Calculated properties

Within RPBE, an orthorhombic Ga1 Ge2 Sr1(150) slab in Cmcm (remark: on (150), next to Ge and Sr) is found to have an activation barrier Ea for dissociating gaseous N2 on the surface, calculated with the RPBE functional of 2.51 eV, an ETS for N2 dissociation in RPBE of 2.507 eV and a final-state energy EFS for N2 dissociation (adjacent fragments, RPBE) of 1.11 eV.
The (10-10) surface of V2AlC MAX phase in P63/mmc was studied in RPBE (remark: on (10−10), next to Al and V), where its activation barrier Ea for dissociating gaseous N2 on the surface, calculated with the RPBE functional equals 0.42 eV, its dissociation barrier of adsorbed N2 (RPBE) equals 0.79 eV, its ETS for N2 dissociation in RPBE equals 0.423 eV and its final-state energy EFS for N2 dissociation (adjacent fragments, RPBE) equals -1.64 eV.
The (001) surface of Y2Ge5 in Pmmn was studied in RPBE (remark: on the Y side of (001), next to Ge and Y), where its activation barrier Ea for dissociating gaseous N2 on the surface, calculated with the RPBE functional equals 1.61 eV, its dissociation barrier of adsorbed N2 (RPBE) equals 1.97 eV, its ETS for N2 dissociation in RPBE equals 1.613 eV and its final-state energy EFS for N2 dissociation (adjacent fragments, RPBE) equals 0.28 eV.
Within RPBE, a monoclinic Si4 Th2 Zr3(100) slab in P21/c (remark: on (100), nearest to Th and Zr) is found to have an activation barrier Ea for dissociating gaseous N2 on the surface, calculated with the RPBE functional of 0.03 eV.
a tetragonal Eu2 Sr1 Zn1(001) slab in P4/mmm was studied in RPBE (remark: on the Sr side of (001), nearest to Sr), where its activation barrier Ea for dissociating gaseous N2 on the surface, calculated with the RPBE functional equals 0.07 eV.
Within RPBE, a hexagonal Ce1 In1 Pd2(11-20) slab in P63/mmc (remark: on (11−20), next to Ce and Pd) is found to have an activation barrier Ea for dissociating gaseous N2 on the surface, calculated with the RPBE functional of 1.33 eV, a dissociation barrier of adsorbed N2 (RPBE) of 1.42 eV and an ETS for N2 dissociation in RPBE of 1.332 eV.
a rhombohedral Al3 Ni1 Zr2(02-21) slab in R-3m was studied in RPBE (remark: on (02−21), nearest to Zr), where its activation barrier Ea for dissociating gaseous N2 on the surface, calculated with the RPBE functional equals 0.00 eV.
a tetragonal Al1 Si1 Zr4(101) slab in I422 was studied in RPBE (remark: on the first side of (101)), where its activation barrier Ea for dissociating gaseous N2 on the surface, calculated with the RPBE functional equals 0.00 eV.
a cubic Cr1 Dy4 Ga12(111) slab in Im-3m was studied in RPBE (remark: on the Dy4Ga9 side of (111), next to Cr and Dy), where its activation barrier Ea for dissociating gaseous N2 on the surface, calculated with the RPBE functional equals 0.91 eV.
an orthorhombic B4 Ti3(001) slab in Immm was studied in RPBE (remark: on (001), nearest to Ti), where its activation barrier Ea for dissociating gaseous N2 on the surface, calculated with the RPBE functional equals 0.02 eV.